* Ni2AlAs (Pmc21), (010) surface, 16.7 Å film: DFT (PBE) N(E) within ~0.2 eV of E_F 0.444 states/eV per atom
* VHfN₂ (P-6m2): DFT (r2SCAN) N(E) within ~0.2 eV of E_F 0.439 states/eV per atom, mean Fermi speed 3.267 10⁵ m/s
* anti-NiAs-type niobium(III) nitride(10-10), 5.2 Å thick: rev-vdW-DF2 N(E) within ~0.2 eV of E_F 0.800 states/eV per atom
* WNbSi₄(100) (C2/m), 4.0 Å thick: DFT (PBEsol) N(E) within ~0.2 eV of E_F 0.861 states/eV per atom
* WCu (P4/mmm): DFT (PBEsol) N(E) within ~0.2 eV of E_F 0.787 states/eV per atom, mean Fermi speed 4.879 10⁵ m/s
* NiPtSi₂(010) (Pmc2₁), 11.5 Å thick: DFT (r2SCAN) N(E) within ~0.2 eV of E_F 0.477 states/eV per atom
* IrCoSi2, (001) film, about 9 Å thick, with Pt for the outermost Ir: PBE+SOC N(E) within ~0.2 eV of E_F 0.425 states/eV per atom
* Au (Fm-3m), (111) surface, 4.7 Å film: DFT (PBEsol) (remark: doubtful) N(E) within ~0.2 eV of E_F 0.307 states/eV per atom
* Al₄TaTi (Amm2): DFT (PBE) N(E) within ~0.2 eV of E_F 0.570 states/eV per atom
* AuGaS2 (R3m), sheet, 2 layers: PBE+D3(BJ) N(E) within ~0.2 eV of E_F 0.238 states/eV per atom
* elemental manganese(111) (Fm-3m), 14.0 Å thick: DFT (PBEsol) (remark: doubtful) N(E) within ~0.2 eV of E_F 1.225 states/eV per atom
* CoNi3Si4 (P21/m), (100) surface, 7.7 Å film: vdW-DF-cx N(E) within ~0.2 eV of E_F 0.479 states/eV per atom
* Ti₂OS₂(11-20) (P-6m2), 6.7 Å thick: DFT (PBEsol) N(E) within ~0.2 eV of E_F 0.620 states/eV per atom
* IrRu, thin film exposing the (110) face, ~8 Å thick ({100} of the parent cubic lattice), outermost Ir replaced by Ag: DFT (PBE) N(E) within ~0.2 eV of E_F 1.218 states/eV per atom
* Ag₂Y(100) (I4/mmm), 3.6 Å thick: PW91 N(E) within ~0.2 eV of E_F 0.901 states/eV per atom
* VZrN₂(10-10) (R-3m), 3.6 Å thick: DFT (r2SCAN) N(E) within ~0.2 eV of E_F 0.452 states/eV per atom